M'-gadolinium tantalate was studied in DFT (r2SCAN), where its energy released on reacting with solid Si equals 0.65 eV per Si atom and its first-step mass gain due to Si uptake equals 12.9 %.
Within DFT (r2SCAN), M'-lutetium tantalate is found to have an energy released on reacting with solid Si of 0.73 eV per Si atom and a first-step mass gain due to Si uptake of 12.4 %.